Within rev-vdW-DF2, SiH2I2 adsorbed on a silicon-terminated C54 TiSi2(111) surface already carrying 3.7 N(CH3)2 per square nanometer (1.36 nm² cell) (remark: it may split as it lands) is found to have an adsorbate net charge from Bader charge analysis of 0.00 e, a change in work function due to adsorption of 0.24 eV and a highest adsorbate normal-mode frequency (harmonic approximation) of 2195 cm^-1.